HSE06 ΔSCF on r2SCAN+rVV10 geometries gives a C atom (in C2H6In; bonded to 3 H and In; C-In 2.14 Å) of the adsorbed product of the step O-H* + InMe3 → O-InMe2* + CH4 on hydroxylated cubic bixbyite In2O3(111) (3.4 bridging OH/nm²) (coverage 0.56 × 10¹⁴ cm⁻²) (remark: not checked against measurements; the product may have lower forms) a ΔEB(C 1s) relative to gas-phase TMIn (C bound to 3 H and In) of -1.45 eV.

PBEsol ΔSCF on r2SCAN+rVV10 geometries gives a C atom (in C2H6N; bonded to 3 H and N; C-N 1.46 Å) of reacted Ta(NMe2)5 (split into C8H24N4Ta (on Mo and O) and C2H6N (on Mo)) on p(2×1)-O/Mo(110) (0.5 ML, threefold hollow) (coverage 0.89 × 10¹⁴ cm⁻²) (remark: not checked against measurements; other products may be lower) a C 1s binding energy plus the adsorbate-free surface's work function, minus the 1s binding energy of C bonded to 3 H and N in gas-phase Ta(NMe2)5 of -0.25 eV.

HSE06 ΔSCF on r2SCAN+rVV10 geometries gives a C atom (in a molecule with no bond to the surface; bonded to H and 2 N; C-N 1.33 to 1.35 Å) of intact adsorbed 1,2,4-triazole on hydroxylated α-Al2O3(0001), with 15.3 bridging OH per nm² (coverage 0.73 per nm²) (remark: not checked against measurements) a core-level C 1s binding-energy shift (relative to C bonded to H and 2 N in gaseous triazole, 1.32 and 1.36 Å from its heavy neighbours) of -1.28 eV.

HSE06 ΔSCF on r2SCAN+rVV10 geometries gives a C atom (in C4F5; bonded to 2 C, and to O of the surface) of reacted hexafluorobutadiene (split into C4F5 (on Hf and O) and F (on Hf)) on fluorinated m-HfO2(001) with 7.6 bridging F/nm² (coverage 0.95 × 10¹⁴ cm⁻²) (remark: not checked against measurements; one of several forms of this termination; the surface is metastable, as it has a lower form; other products may be lower) a carbon 1s core-level binding-energy shift relative to carbon bonded to 2 carbon and F in gaseous C4F6 of -1.46 eV.

HSE06 ΔSCF on r2SCAN+rVV10 geometries gives a C atom (in a molecule with no bond to the surface; bonded to H, O and C) of intact adsorbed benzaldehyde on low-cristobalite SiO2 (101) facet carrying trimethylsilyloxy groups at 2.4/nm² and OH at 2.4/nm² (coverage 0.61 × 10¹⁴ cm⁻²) (remark: not checked against measurements; one of several forms of this termination; at best metastable, as a reacted form is lower; less sure, as electrons probably drifted into a level that the hole pulls down) a core-level C 1s binding-energy shift (relative to C bonded to H, O and C in gaseous benzaldehyde) of -0.63 eV.

PBEsol ΔSCF on r2SCAN+rVV10 geometries gives a C atom (bonded to 3 C and Pt) of intact adsorbed Pt(MeCp)Me3 on monoclinic ZrO2(-111) hydroxylated to 4.5 bridged OH groups/nm² (coverage 0.75 × 10¹⁴ cm⁻²) (remark: not checked against measurements) a core-level C 1s binding-energy shift (relative to C bonded to 3 C and Pt in gaseous Pt(MeCp)Me3) of -0.83 eV.

PBEsol ΔSCF on r2SCAN+rVV10 geometries predicts that a C atom (in C12H29N3Ta; bonded to 2 H, N and C; one of 4 alike) of reacted Ta(NtBu)(NEt2)3 (split into C12H29N3Ta (on Si) and C4H10N (on Si)) on clean Si(100)-p(2×2) with buckled dimers (coverage 0.42 × 10¹⁴ cm⁻²) (remark: not checked against measurements; other products may be lower) has a core-level C 1s binding-energy shift (relative to C bonded to 2 H, N and C in gaseous Ta(NtBu)(NEt2)3, a mean over 6 such atoms) of 0.51 eV.

r2SCAN ΔSCF on r2SCAN+rVV10 geometries gives a C atom (in C6H7N; bonded to H and 2 C; one of 5 alike) of reacted aniline (bonded to the surface, from which H2S came loose) on zinc-blende ZnS(110) with 1 H2S per top Zn (⅓ dissociated into SH and H) (coverage 0.82 × 10¹⁴ cm⁻²) (remark: not checked against measurements; the surface is metastable, as it has a lower form; other products may be lower) a C 1s core-level shift (CLS) vs. C bonded to H and 2 C in gas-phase aniline, averaged over 5 such atoms of -0.51 eV, an initial-state part of the C 1s shift (relative to C bonded to H and 2 C in gaseous aniline, a mean over 5 such atoms) of 0.69 eV and a final-state (screening) part of the C 1s shift (relative to C bonded to H and 2 C in gaseous aniline, a mean over 5 such atoms) of -1.20 eV.

r2SCAN ΔSCF on r2SCAN+rVV10 geometries gives a C atom (bonded to 2 H, C and Al; one of 2 alike) of intact adsorbed AlEt3 on AlN(10-10) (clean surface) (coverage 1.08 × 10¹⁴ cm⁻²) (remark: not checked against measurements; partly dissociated, with a bond stretched by over 18%; at best metastable, as a reacted form is lower) a C 1s binding energy shift relative to C bonded to 2 H, C and Al in gas-phase triethylaluminum of -0.78 eV, an initial-state contribution to the C 1s core-level shift relative to C bonded to 2 H, C and Al in gaseous AlEt3 of 0.42 eV and a core-hole screening contribution to the C 1s BE shift, referenced to C bonded to 2 H, C and Al in gaseous Al(C2H5)3 of -1.20 eV.

PBEsol ΔSCF on r2SCAN+rVV10 geometries gives a C atom (bonded to 3 H and C; one of 3 alike) of intact adsorbed NEt3 on clean Co(0001) surface (coverage 1.19 × 10¹⁴ cm⁻²) (remark: not checked against measurements; the hole is probably overscreened in this small cell) a core-level C 1s binding-energy shift (relative to C bonded to 3 H and C in gaseous NEt3, after adding the adsorbate-free surface's work function) of -0.65 eV.

PBEsol ΔSCF on r2SCAN+rVV10 geometries predicts that a C atom (bonded to 3 H and C) of intact adsorbed C2H5 on clean Cu(111) surface (coverage 1.14 × 10¹⁴ cm⁻²) (remark: not checked against measurements) has a work-function-corrected C 1s binding energy shift vs. C with 4 bonded H neighbours in CH4 vapour (Φ of the adsorbate-free surface added) of -1.56 eV.

PBEsol ΔSCF on r2SCAN+rVV10 geometries gives a C atom (in C6H18N3Zr; bonded to 3 H and C; one of 2 alike) of the adsorbed product of the step N-Zr(NEtMe)3* + NH3 → N-Zr(NH2)(NEtMe)2* + HNEtMe (earlier: Zr(NEtMe)4 binds at N-H and loses NEtMe as HNEtMe) on β-Si3N4(0001) slab terminated by 6.0 NH2 and 6.0 NH per square nanometer of surface (coverage 0.67 × 10¹⁴ cm⁻²) (remark: not checked against measurements; the product may have lower forms) a shift in C 1s core-electron binding energy from that of C bonded to 3 H and C in gas-phase Zr(NEtMe)4 of -1.40 eV.

HSE06 ΔSCF on r2SCAN+rVV10 geometries gives a C atom (in C2H5Al; bonded to 3 H and C) of reacted AlEt3 (split into C2H5Al (on Ga and N) and 2 × C2H5 (on Ga)) on bare GaN(10-10) (coverage 1.01 per nm²) (remark: not checked against measurements; other products may be lower) a ΔBE(C 1s) vs. C bonded to 3 H and C in AlEt3(g) of -0.20 eV.

r2SCAN ΔSCF on r2SCAN+rVV10 geometries gives a C atom (in C6H16N2Zr; bonded to 2 H, N and C; one of 2 alike) of the adsorbed product of the step O-H* + O-Zr(NEtMe)3* → (O)2Zr(NEtMe)2* + HNEtMe (earlier: Zr(NEtMe)4 binds at O-H and loses NEtMe as HNEtMe) on hydroxylated hexagonal La2O3(0001), with 10.0 OH per nm² (coverage 0.83 per nm²) (remark: not checked against measurements; one of several forms of this termination; the surface is metastable, as it has a lower form; the product may have lower forms; a little less sure, as it converged slowly) a C 1s binding energy shift relative to the C bonded to 2 H, N and C in Zr(NEtMe)4 vapor of -1.65 eV and a final-state (screening) part of the C 1s shift (relative to C bonded to 2 H, N and C in gaseous Zr(NEtMe)4) of -0.86 eV.

PBEsol ΔSCF on r2SCAN+rVV10 geometries gives a C atom (bonded to H and 2 C; one of 9 alike) of intact adsorbed Mo(C6H6)2 on (2×2)-O_hcp/Ru(0001) at θ_O = 0.25 (coverage 0.99 × 10¹⁴ cm⁻²) (remark: not checked against measurements; partly dissociated, with a bond stretched by over 18%; at best metastable, as a reacted form is lower; a bond of the surface opens) a core-level C 1s binding-energy shift (relative to C bonded to H, 2 C and Mo in gaseous Mo(C6H6)2, after adding the adsorbate-free surface's work function) of -0.58 eV.

PBEsol ΔSCF on r2SCAN+rVV10 geometries gives a C atom (bonded to H and 2 C; one of 3 alike) of intact adsorbed pyridine on OH-terminated amorphous InGaZnO4 (6.9 OH nm⁻²) (coverage 0.86 × 10¹⁴ cm⁻²) (remark: not checked against measurements; one small patch, and a learned potential made the glass; the surface is metastable, as it has a lower form; a bond of the surface opens) a ΔBE(C 1s) relative to C bonded to H and 2 C in gas-phase pyridine, 3-atom average of -0.68 eV.

r2SCAN ΔSCF on r2SCAN+rVV10 geometries gives a C atom (in C12H21O2Ti; bonded to 3 C and Ti; one of 5 alike) of the adsorbed product of the step O-H* + Ti(C5Me5)(OMe)3 → O-Ti(C5Me5)(OMe)2* + MeOH on OH-terminated anatase TiO2(001) (4.7 terminal OH nm⁻²) (coverage 0.78 × 10¹⁴ cm⁻²) (remark: not checked against measurements; the real surface's full reconstruction is left out; the product may have lower forms) a core-level C 1s binding-energy shift (relative to C bonded to 3 C and Ti in gaseous Ti(C5Me5)(OMe)3) of 0.21 eV, an initial-state part of the C 1s shift (relative to C bonded to 3 C and Ti in gaseous Ti(C5Me5)(OMe)3) of 1.05 eV and a final-state (screening) part of the C 1s shift (relative to C bonded to 3 C and Ti in gaseous Ti(C5Me5)(OMe)3) of -0.84 eV.

r2SCAN ΔSCF on r2SCAN+rVV10 geometries gives a C atom (in C2H6N; bonded to 3 H and N; one of 2 alike) of the adsorbed product of the step Hf(NMe2)3* → Hf(NMe2)2* + NMe2* (earlier: Hf(NMe2)4 dissociates at its bond to NMe2) on bare Ge(100), with buckled dimers (p(2×2)) (coverage 0.78 per nm²) (remark: not checked against measurements; the product may have lower forms) a core-level shift of C 1s, referenced to C bonded to 3 H and N in isolated Hf(NMe2)4, mean of 8 such atoms of -0.77 eV, an initial-state term of the C 1s BE shift, ref. C bonded to 3 H and N in gaseous Hf(NMe2)4 (average of 8 such atoms) of 0.91 eV and a final-state (screening) contribution to the C 1s core-level shift relative to C bonded to 3 H and N in gaseous Hf(NMe2)4, a mean over 8 such atoms of -1.68 eV.

r2SCAN ΔSCF predicts that the point defect Na(C) in diamond (carbon) (charge -3, atom: C with 3 C at 1.46 Å and 1 Na at 1.89 Å, 1.9 Å from the defect) (remark: such values missed their lab check; one k-point can split like atoms by about 0.3 eV) has a C 1s core-electron binding energy shift (ΔCEBE) relative to the pristine lattice of -6.03 eV, a C 1s initial-state CLS vs. defect-free bulk of -5.98 eV and a final-state contribution to the C 1s core-level shift relative to the perfect crystal of -0.05 eV.

HSE06 ΔSCF on r2SCAN+rVV10 geometries predicts that a C atom (in C6H15InN; bonded to 2 H, C and In) of the adsorbed product of the step O-H* + InMe2(dmp) → O-InMe(dmp)* + CH4 (dmp = 3-dimethylaminopropyl) on hydroxyl-terminated wurtzite ZnO(0001) with bridging OH at a surface density of 5.6 nm⁻² (coverage 0.92 × 10¹⁴ cm⁻²) (remark: not checked against measurements; the slab has an unscreened polarization field; the product may have lower forms) has a core-level C 1s binding-energy shift (relative to C bonded to 2 H, C and In in gaseous InMe2(dmp)) of -1.58 eV.

PBEsol ΔSCF on r2SCAN+rVV10 geometries predicts that a C atom (bonded to 3 H and N; one of 6 alike) of intact adsorbed HfCp(NMe2)3 on clean Ir(111) surface (coverage 0.98 × 10¹⁴ cm⁻²) (remark: not checked against measurements; partly dissociated, with a bond stretched by over 18%) has a ΔBE(C 1s) vs. C bonded to 3 H and N in HfCp(NMe2)3(g) (adsorbate-free surface work function added) of -0.19 eV.

r2SCAN ΔSCF on r2SCAN+rVV10 geometries predicts that a C atom (in C3H9Si; bonded to 3 H and Si; one of 3 alike) of reacted SiHMe3 (split into C3H9Si (on O) and OH (with O from the slab, with no bond to the surface)) on Cu2O(111) (clean surface) (coverage 0.81 × 10¹⁴ cm⁻²) (remark: not checked against measurements; another termination may be more stable; the surface is metastable, as it has a lower form; includes a rearrangement of the slab; other products may be lower) has a core-level C 1s binding-energy shift (relative to C bonded to 3 H and Si in gaseous SiHMe3) of -0.46 eV, an initial-state part of the C 1s shift (relative to C bonded to 3 H and Si in gaseous SiHMe3) of 0.96 eV and a final-state (screening) part of the C 1s shift (relative to C bonded to 3 H and Si in gaseous SiHMe3) of -1.42 eV.

PBEsol ΔSCF on r2SCAN+rVV10 geometries gives a C atom (in CH3O; bonded to 3 H and O) of reacted SiMe3(OMe) (split into C3H9Si (on Si and Ti) and CH3O (on Ti)) on bare C54-TiSi2(001) (coverage 0.64 per nm²) (remark: not checked against measurements; the thin slab distorts; the surface is metastable, as it has a lower form; other products may be lower) a core-level C 1s binding-energy shift (relative to C bonded to 3 H and O in gaseous SiMe3(OMe), after adding the adsorbate-free surface's work function) of -1.70 eV.

RPBE ΔSCF on r2SCAN+rVV10 geometries predicts that a C atom (bonded to H and 2 C, and to 2 W of the surface) of intact adsorbed Mo(C6H6)2 on clean W(110) surface (coverage 0.88 × 10¹⁴ cm⁻²) (remark: not checked against measurements; partly dissociated, with a bond stretched by over 18%) has a core-level C 1s binding-energy shift (relative to C bonded to H, 2 C and Mo in gaseous Mo(C6H6)2, after adding the adsorbate-free surface's work function) of -0.74 eV.

PBEsol ΔSCF on r2SCAN+rVV10 geometries predicts that a C atom (bonded to 2 F and C, and to As of the surface) of intact adsorbed hexafluorobutadiene on GaAs(110) (clean surface) (coverage 0.74 × 10¹⁴ cm⁻²) (remark: not checked against measurements) has a C 1s core-electron binding energy shift (ΔCEBE) relative to C bound to 2 F and C in an isolated C4F6 molecule of -2.05 eV.

r2SCAN ΔSCF on HSE06 geometries predicts that a C atom (bonded to 1 N at 1.57 Å and 3 Si at 1.90 to 1.94 Å; bonded to the added N; 1.4 Å into the 4H-SiC from the interface at the Si face (0001) of 4H-SiC) at a Si dangling bond (backed by three C) with N in place of the Si (charge 0; 1.1 Å into the 4H-SiC from the interface at the Si face (0001) of 4H-SiC) in a stack of SiO2 on polar 4H-SiC surfaces (remark: atoms' shifts narrowly missed their lab check; one small model of the interface) has a C 1s binding energy shift with respect to the same atom without the defect of 1.32 eV.

r2SCAN ΔSCF on r2SCAN+rVV10 geometries gives a C atom (bonded to 3 H and C; one of 2 alike) of intact adsorbed ZnEt2 on (100)-oriented Si0.5Ge0.5 with a bare surface (tilted dimers, p(2×2) superstructure) (coverage 0.82 × 10¹⁴ cm⁻²) (remark: not checked against measurements; one random arrangement of the alloy; at best metastable, as a reacted form is lower) a C 1s core-level shift (CLS) relative to C bonded to 3 H and C in gas-phase ZnEt2 of -1.42 eV, an initial-state part of the C 1s shift (relative to C bonded to 3 H and C in gaseous ZnEt2) of 0.30 eV and a final-state effect on the C 1s BE shift relative to C bonded to 3 H and C in gaseous ZnEt2 of -1.72 eV.